| crystal | space group | method | resistivity–mean free path product along the worst axis [×10⁻¹⁶ Ω m²] |
|---|---|---|---|
| Bi2 Ge2 Y5 | #64 | r2SCAN+rVV10 | 59.8 |
| Au2 Cu5 Si1 | #139 | r²SCAN | 10.9 |